## PSG with a 1:8 P:Si atomic ratio (modeled as Si32P4O74), reaction P=O + HF → P(F)-OH of one molecule with one P=O bond, at one 1.45 Å bond picked as typical, with the attacked P bonded to O at 1.45, O at 1.57, O at 1.57 and O at 1.58 Å, and the double bond's O to 1 P
transition-state theory on r2SCAN+rVV10 results
remark: not checked against measurements; the glass is a bond-switching model; no tunnelling or back reaction
log10(A/s⁻¹) at 900 °C (ZPE term included in A): 12.3

## Al(C2H5)2Cl adsorbate on the Al/Co-terminated CoAl(110) facet
r2SCAN+rVV10//rev-vdW-DF2 results
remark: the same calculation in rev-vdW-DF2 missed its lab check; the slab's lower magnetic state isn't used
adsorption energy E_ads (negative = bound): -1.98 eV
formation energy w.r.t. Al(s) + CH4(g) + HCl(g) + H2(g): 0.03 eV

## reaction Me-amd* → CH3CNCH3* + CH3N* on Ni/Si-terminated NiSi(111), Me-amd: N,N'-dimethylacetamidinate
optB88-vdW//rev-vdW-DF2 results
remark: not checked against measurements
surface reaction energy ΔE, each adsorbate in its own cell: -0.49 eV

## monoclinic HfO2 [P21/c], As on Hf's site, net spin 0 μB at charge -3 and 1 μB at charge -4
HISS results
remark: one charge is never the lowest (negative U); the same atoms are lower as another defect; a lower electronic state was found; it has rearranged away from the named sites; one vibration describes it poorly; such values missed their lab check
electron–phonon coupling strength (Huang–Rhys factor) in charge state -3, from the geometry of charge state -4: 100
effective phonon energy at charge -3, -3/-4 configuration coordinate: 28 meV
effective phonon energy at charge -4, -3/-4 configuration coordinate: 28 meV

## the reaction Ir(CH2CHCH2)* → Ir(CH2CCH2)* + H* on Si-terminated IrSi(011) (axes b < a < c)
r2SCAN+rVV10//rev-vdW-DF2 results
remark: this method puts whole depositions too far uphill
surface reaction energy ΔE, each adsorbate in its own cell: 0.65 eV

## Co2(CO)8 adsorbed on bare CoSi2(111), ending in a Si-Co-Si trilayer, coverage 0.91 per nm², reacted: split into 2 × CoC4O4 (on Co and Si), 1 Co-Co bond opened
vdW-DF2 results
remark: not checked against measurements; other products may be lower
adsorption energy of the reacted state relative to the gas-phase molecule (negative if exothermic): -0.93 eV

## splitting of an adsorbed C2H2 molecule into 2 CH adspecies on Hf/N-terminated HfN(100)
r2SCAN+rVV10//rev-vdW-DF2 results
remark: not checked against measurements; the program warned about an electronic state
surface reaction energy ΔE, each adsorbate in its own cell: 1.52 eV

## GaAs [F-43m, cubic], ordered alloy formed by replacing 1 out of every 4 Ga atoms with Al, neutral Ga3AlAs4 cell of symmetry P-43m, in tension along [111], other stresses relaxed
DFT (r2SCAN) results
volume strain ε_V in tension at ε = 15%: 11.7 %
volume strain ε_V in tension at ε = 16.2%: 12.9 %
volume strain ε_V in tension at ε = 16.9%: 13.5 %
volume strain ε_V in tension at ε = 17.5%: 14.2 %